Formula  System  Functional  Remark  Shortest bond length Cu-Cu [Å]  Longest bond length Cu-Cu [Å]  Bond length Cu-Si (to the adsorbate) [Å]
bare Cu(100)  surface Cu atom (bonded to 8 Cu, and to Si of the adsorbate; level with the adsorbate-free surface's top heavy atom; one of 2 alike) beside reacted Si2H6 (split into 2 × SiH3 (on Cu)), coverage 0.99 per nm²  r2SCAN+rVV10  other products may be lower  2.49  2.57  2.44